Calculated properties

r2SCAN+rVV10 gives a neutral O interstitial in NaLiTaNbO6 (R3) (40-atom cell, from the pure elements) (remark: doubtful: it includes the strain energy of another functional's geometry) an energy of formation of 1.2 eV.